Simulation summary

DFT (r2SCAN) gives La2MgN2Cl2 (I4/mmm) a computed E_g^dir of 1.56 eV.

DFT (r2SCAN) gives Ba3 Ge2 Zn2 (C2/m, no. 12) a plasma frequency ω_p of 1.93 eV, an rms Fermi velocity ⟨v_F²⟩^(1/2) of 2.95 ×10⁵ m/s, an interconnect figure of merit ρλ of 43.8 ×10⁻¹⁶ Ω m², a ħω_p,min of 1.47 eV, a maximum plasma energy ħω_p of 2.28 eV and a resistivity–mean free path product along the best axis of 32.3 ×10⁻¹⁶ Ω m².

r²SCAN+rVV10 predicts that WMo2Te2Se4 (P3m1) has a basal-plane hole effective mass of 0.58 m_0.

DFT (r2SCAN) predicts that Mo1 Nb5 Sb2 (P-4m2, no. 115) has a real part ε_1 of the complex permittivity for 633 nm light of 5.7 and an imaginary part of the dielectric constant at a wavelength of 633 nm of 33.